r2SCAN+rVV10 run on clean TiN(100) surface, tricarbonyl(2,3-dimethylbutadiene)ruthenium adsorbed on a full inhibitor layer of bis(dimethylamino)dimethylsilane (bound by SiMe2(NMe2)2 → SiC4H12N* + C2H6N*; 1.1 per nm²), A = 1.78 nm² per cell finished: shortest distance from the molecule's O to the surface's Ti = 2.27 Å, shortest distance from the molecule's C to the surface's Ti = 2.18 Å, height of the precursor's Ru above the undisturbed layer's top heavy atom = 0.6 Å, net Bader charge of the adsorbed molecule = -1.26 e
r2SCAN+rVV10 run on bare C54-TiSi2(001) slab, tricarbonyl(trimethylenemethane)ruthenium adsorbed on a full inhibitor layer of acetic acid (bound by AcOH → C2H3O2* + H*; 3.2 per nm²), less one molecule per cell,, A = 1.57 nm² per cell (remark: the slab has a lower form) finished: shortest distance from the molecule's O to the surface's Ti = 2.25 Å, height of the precursor's Ru above the undisturbed layer's top heavy atom = 0.9 Å, net Bader charge of the adsorbed molecule = -0.08 e